DFT results

[AM05] Ba1 Mg1 Se2 (space group R-3m), substitutional Bi impurity at the Se site (Bi_{Se}), 1 in every 14 substituted (remark: doubtful: it includes the strain energy of another functional's geometry): energy of substitution = 3.28 eV
[r2SCAN meta-GGA] calcite-type AlBO₃, substitutional Si impurity at the B site (Si_{B}), 1 in every 8 substituted: energy of substitution = 3.68 eV
[DFT-LDA] Bi1 S4 Ta1 (space group P-6m2), substitutional Pb impurity at the Bi site (Pb_{Bi}), 1 in every 4 substituted (remark: doubtful: it includes the strain energy of another functional's geometry): energy of substitution = 0.24 eV
[GGA-PBEsol] L12 LaSn3 (space group Pm-3m), Sb substituting for Sn, 1 in 24: energy of substitution = -0.04 eV
[DFT-LDA] C1 N3 Nb4 (space group Cmm2), substitutional H impurity at the C site (H_{C}), 1 in every 4 substituted: energy of substitution = 1.67 eV
[GGA-PBE] marcasite LiO₂, substitutional N impurity at the O site (N_{O}), 1 in every 16 substituted: energy of substitution = 0.81 eV
[PET-OMat-S (machine-learned potential)] ZrCl3 (space group P63/mcm), Ti substituting for Zr, 1 in 6 (remark: doubtful: it includes the strain energy of another functional's geometry): energy of substitution = 0.36 eV
[PET-OMAD-S (machine-learned potential)] Al9 Ti2 W1 (space group P4/mmm), substitutional Sc impurity at the Ti site (Sc_{Ti}), 1 in every 4 substituted: energy of substitution = -0.42 eV
[GGA-PBE] Pt1 S1 Te1 (space group P3m1), substitutional Cl impurity at the Te site (Cl_{Te}), 1 in every 9 substituted (remark: doubtful: it relaxed to a cell whose proportions differ from the given one's by over 8%): energy of substitution = 0.30 eV
[PET-OMat-S (machine-learned potential)] Pt3 Se5 Te1 (space group P31m), substitutional Ag impurity at the Pt site (Ag_{Pt}), 1 in every 9 substituted (remark: doubtful: it includes the strain energy of another functional's geometry): energy of substitution = 1.46 eV
[PET-OMAD-S (machine-learned potential)] Mo1 N2 Nb1 (space group P-6m2), substitutional W impurity at the Nb site (W_{Nb}), 1 in every 8 substituted: energy of substitution = 1.77 eV
[RPBE] trigonal Te, I substitutional (I_{Te}), 1 in every 27 substituted (remark: doubtful: it includes the strain energy of another functional's geometry): energy of substitution = 0.28 eV
[DFT-LDA] Ge1 Si1 Sn1 (space group P3m1), substitutional Bi impurity at the Ge site (Bi_{Ge}) (next to 3 Ge and 1 Sn), 1 in every 8 substituted (remark: doubtful: it includes the strain energy of another functional's geometry): energy of substitution = 0.80 eV
[GGA-PBEsol] Ga3Al3As2Sb4 (space group P1), Cd substituting for Al (next to 2 As and 2 Sb), 1 in 6: energy of substitution = 0.62 eV
[PBE+D3(BJ)] wurtzite CuI (space group P6₃mc), substitutional Se impurity at the I site (Se_{I}), 1 in every 18 substituted (remark: doubtful: it includes the strain energy of another functional's geometry): energy of substitution = 0.44 eV
[PBE+D3(BJ)] Ga2 In1 N3 (space group Cm), substitutional Al impurity at the In site (Al_{In}) (site 1 of 2), 1 in every 4 substituted (remark: doubtful: it includes the strain energy of another functional's geometry): energy of substitution = -3.02 eV